DFT results

## AuVO3 in Cm
PET-OMAD-S (machine-learned potential) results
remark: without LO-TO splitting
highest zone-center phonon: 993 cm-1

## BaSr3Ni4Si4 in I4mm
HSE06 results
remark: without LO-TO splitting
highest zone-center phonon: 354 cm-1

## CdLaAg2 in R-3m
PBEsol results
remark: without LO-TO splitting
highest zone-center phonon: 141 cm-1

## CsPdI3 in C2/m
PBEsol results
remark: without LO-TO splitting
highest zone-center phonon: 223 cm-1

## TlCu3O2 in P2
PBEsol results
remark: without LO-TO splitting
highest zone-center phonon: 719 cm-1

## CdZn4Se4Te in R3m, +1.6% biaxial strain in the (11-20) plane
SevenNet-l3i5 (machine-learned potential) results
remark: without LO-TO splitting
highest zone-center phonon: 203 cm-1

## Al3CoNi2 in P4/mmm
PET-OMat-S (machine-learned potential) results
remark: without LO-TO splitting
highest zone-center phonon: 350 cm-1

## AuGaSTe in Cc
PBEsol results
remark: without LO-TO splitting
highest zone-center phonon: 367 cm-1